DFT results

cubic MgZn3Se4 (magnesium zinc selenide) (space group P-43m, No. 215), tantalum substitutional on magnesium, atomically ordered alloy; r2SCAN with HSE06 band edges (remark: spin-orbit coupling matters here, and is left out; less sure for a partly filled d or f shell; the host's gap may be too narrow); transition level ε(2+/+) measured from the VBM 1.10 eV; transition level ε(2+/+) measured down from the CBM 1.54 eV
a-SiO2/a-InGaZnO4 stack (model 2), O vacancy with added F (charge +1; 0.5 Å into the amorphous SiO2 from the interface; nearest its centre are F at 0.0 Å, Si at 1.6 Å and In at 2.3 Å) in a stack; PBEsol on HSE06 geometries (remark: atoms' shifts narrowly missed their lab check; one small model of the interface; includes a wider rearrangement of the stack); defect-induced initial-state Si 2p CLS of a single atom at 1.6 Å from the centre of the defect 0.77 eV; defect-induced initial-state In 3d CLS of a single atom at 2.3 Å from the centre of the defect 0.67 eV; defect-induced initial-state O 1s CLS of a single atom at 2.5 Å from the centre of the defect 0.60 eV; change in O 1s binding energy on introducing the defect (initial-state model, single atom, lower in value of 2 kinds of site 2.6 Å from the defect centre) 0.23 eV; initial-state O 1s core-level shift (CLS) in binding energy due to the defect for a single atom at 2.6 Å from its centre (higher in value of 2 inequivalent sites there) 0.52 eV; defect-induced initial-state O 1s CLS of a single atom at 3.0 Å from the centre of the defect 0.41 eV
the reaction Ir(CH2CHCH2)3* → Ir(CH2CHCH2)2(CH2CCH2)* + H* on Ir(111) precovered with 7.4 O per nm², 1.61 nm² cell; optB88-vdW//rev-vdW-DF2 (remark: the same calculation in rev-vdW-DF2 missed its lab check on clean surfaces' barriers; the barrier may be far too high, as the path may not begin at the reactant's lowest pose; it binds differently on the clean surface); change in transition-state energy from the clean surface, with both energies relative to the gas 0.46 eV
Ga(C2H4)(C2H5)2 + HCl abstraction channel of the gas-phase Cl + Ga(C2H5)3 reaction; ωB97X-D3(BJ); reacting C-H bond length in reactant 1 1.10 Å; Mayer bond order in reactant 1 of the C–H bond involved in the reaction 0.97; Hirshfeld atomic charge on gallium in reactant 1 0.50 e; Hirshfeld (stockholder) charge on the carbon atom at the site of reaction in the first reactant -0.13 e